DFT results

AlB2-type YB2 [P6/mmm] (after r2SCAN structural relaxation) was studied in DFT-HSE06, where its (ρ₀λ)_a, constant mean free path equals 12.2 ×10⁻¹⁶ Ω m², its product of bulk resistivity and electron mean free path for current along c, with constant mean free path equals 15.3 ×10⁻¹⁶ Ω m² and its ρλ product (constant mean free path, from the direction-averaged conductivity) equals 13.1 ×10⁻¹⁶ Ω m². Within rev-vdW-DF2, Ta5B6 [Cmmm] (remark: not checked against measurements) is found to have a harmonic formation free energy at 200 °C of -0.780 eV per atom, a harmonic formation free energy at 300 °C of -0.777 eV per atom and a harmonic formation free energy at 400 °C of -0.774 eV per atom. Within r2SCAN+rVV10, the reaction O-H* + Ru(C6H6)(chd) → O-Ru(C6H6)(chd·H)* (Ru(C6H6)(chd) = (benzene)(1,3-cyclohexadiene)ruthenium) on methylated amorphous SiO2 (a model of SiOCH), with 2.8 Si-CH3 and 1.4 OH per nm² (1.45 nm² cell) (remark: one patch of a glass that a learned potential made; the slab may have a lower form) is found to have a final-state (FS) bond length of the new H–C bond of 1.09 Å and a final-state (FS) bond length of the new Ru–O bond of 2.11 Å. Within ωB97M-V//r2SCAN+rVV10, (cyclopentadienyl)tris(dimethylamido)hafnium adsorbed on a full inhibitor layer of butylamine (bound by BuNH2 + OH* → C4H10N* + H2O; 4.2 per nm²), less one molecule per cell, on a-HfO2 with an OH site density of 6.7 sites/nm² (1.19 nm² surface unit cell) (remark: not checked against measurements; one patch of a glass that a learned potential made) is found to have an adsorption energy of the intact molecule, negative when bound of -0.94 eV. Within DFT-r2SCAN, a Zn atom (bonded to 6 O; to 4 O without the defect; 3.70 Å from the defect) at an O vacancy (charge +2; the missing O was bonded to 1 In, 1 Ga and 1 Zn; nearest metals Zn at 1.7 Å, Ga at 2.0 Å, In at 2.3 Å, Ga at 2.6 Å and Ga at 2.8 Å) in amorphous In-Ga-Zn oxide (In:Ga:Zn = 1:3:2) (remark: not checked against measurements; a learned potential made the glass; without the cell's charged background, about 0.2 eV higher per unit of positive charge; with the core hole its sign may differ) is found to have an initial-state chemical shift of the Zn 1s binding energy from its mean in the defect-free film of 0.60 eV and an initial-state contribution to the Zn 1s binding energy shift, referenced to the same atom with no defect present of 0.06 eV. A Ga atom (bonded to 5 O; 2.92 Å from the defect) at interstitial H (charge -1; as H on metal; nearest metals Zn at 1.7 Å, Ga at 1.8 Å, Zn at 2.2 Å, Ga at 2.9 Å and Ga at 3.1 Å) in InGaZnO4 (amorphous, low density, 5.53 g/cm³) was studied in HSE06 on r2SCAN geometries (remark: such values missed their lab check; a learned potential made the glass; usually not the lowest form at this charge), where its ⁷¹Ga QCC (C_Q) equals 24.2 MHz. Within RPBE//rev-vdW-DF2, bond cleavage in adsorbed SiH3OC(CH3)(CHC(CH3)(O)) yielding the adsorbates SiH2OC(CH3)(CHC(CH3)(O)) and H on the Si-terminated (011) facet of the MnP-type phase of RhSi (cell edges b < a < c) (remark: the saddle is mainly another motion than the bond's breaking) is found to have an ETS relative to the gas-phase reactant of -0.27 eV. Within transition-state theory on optB88-vdW//r2SCAN+rVV10 (no better than guessing on published processes), the initial uptake of HfCl4 after the inhibitor trimethoxy(propyl)silane (100 Pa; a layer with a one-molecule gap in each cell wherever it stays) on bare W(110) vs. a-SiO2 (4.1 OH/nm²) (precursor pressure at the surface 10 Pa) (remark: r2SCAN+rVV10 missed its lab check on sticking probabilities; first steps on ideal surfaces, not a film's selectivity; one patch of a glass that a learned potential made; the slab has a lower form; this approach missed its lab check on selectivity) is found to have a log10 of the W(110)/SiO2 uptake rate ratio at 150 °C of 0.0. a parallel bilayer of BN midway between Ab Bc and Ab Ca stacking (at +4% biaxial strain, sites lettered from the bottom, anions in capitals) was studied in optB86b-vdW (remark: not checked against measurements; sensitive to the choice of valence shells), where its energy relative to Ab Bc stacking equals 5.30 meV per unit cell and its vertical distance between the nearest atomic planes of adjacent layers equals 3.310 Å. One N2 molecule in amorphous phase of HfSiO4 (in the ring of 2 Hf, 6 Si and 8 O forming one cell's limiting constriction, whose centre lies 1.5 Å from the nearest atom of the undistorted network, shortest contact 2.46 Å for N···O) was studied in PBE0-D3(BJ) on r2SCAN+rVV10 geometries (remark: not checked against measurements; a learned potential made the glass; bonds of the glass change), where its percolation barrier for permeation through the glass, measured from the free gas equals 1.20 eV and its migration energy Em (deepest site to the peak of the lowest-barrier path across the glass) equals 1.54 eV. Within DFT-r2SCAN, InP (F-43m) with C on 3.7% of the P sites (7.3×10²⁰ cm⁻³) (periodic array of neutral dopants, at the undoped r2SCAN+rVV10 lattice, no spin-orbit coupling) (remark: not checked against measurements) is found to have a free-hole count per dopant of 1. Cu substituting for Mg in rock-salt MgO (charge-state-specific ground-state geometry) was studied in DD-r2SCAN (remark: the supercell may bias an open shell's anisotropy; not checked against measurements), where its slope of defect formation energy vs. (001) biaxial tensile strain, charge state +1, Fermi level at VBM equals 28 meV/% and its rate of change of formation energy with axial tensile strain, stress applied along [110] only, charge +1, electron chemical potential at the valence band maximum equals 13 meV/%. Within rev-vdW-DF2, OSiO adsorbed on the Mo (321) facet is found to have a q_Bader(ads) of -1.29 e, a work-function difference between the surface with and without the adsorbate, one adsorbate per 1.11 nm² of 0.19 eV and a highest unscaled harmonic adsorbate frequency ω_max of 832 cm⁻¹. N/graphene (one N atom, pristine free-standing sheet) (at its landing spot on the sheet) was studied in rev-vdW-DF2 on r2SCAN+rVV10 geometries, where its total magnetic moment μ_tot (spin contribution) equals 0.98 Bohr magnetons. The reaction Al* + F* + HI(g) → AlI* + HF(g) at a top Al atom (originally bonded to 2 O and 2 F) on non-crystalline Al2O3 with 7.2 F atoms per square nanometre (surface unit cell of 1.11 nm²) was studied in RPBE//r2SCAN+rVV10 (remark: not checked against measurements; one patch of a glass that a learned potential made; the surface is metastable, as it has a lower form), where its reaction energy for uptake of the ligand equals 0.46 eV. Within DFT-r2SCAN, a Zn atom (bonded to 4 O; 2.53 Å from the defect) at interstitial H (charge -1; as a hydroxyl; nearest metals Zn at 2.5 Å, Zn at 2.5 Å, Zn at 2.5 Å, Zn at 2.6 Å and Zn at 3.1 Å) in amorphous In-Ga-Zn-O (In:Ga:Zn = 1:1:4) (remark: such values missed their lab check; a learned potential made the glass; metals trap two of the electrons, and in HSE06 such forms are almost never as stable as charge +1) is found to have a ⁶⁷Zn NQCC (C_Q) of 18.2 MHz and a ηQ of 0.82.